Computed values

Crystal	Space group	Functional	Result
AgGa4Sn	C2/m, #12	DFT (r2SCAN)	average Bader volume of Ag 21.0 Å^3; average Bader volume of Ga 19.5 Å^3; average Bader volume of Sn 25.6 Å^3
CsRbGd2S4	P-6m2	r2SCAN+rVV10 shifted to the HSE06 gap	long-wavelength refractive index 2.19; high-frequency relative permittivity 4.78; optical constant n at 589 nm 2.29; optical anisotropy Δn in the long-wavelength limit 0.079; refractive-index anisotropy at 589 nm 0.102; Abbe number V_d 14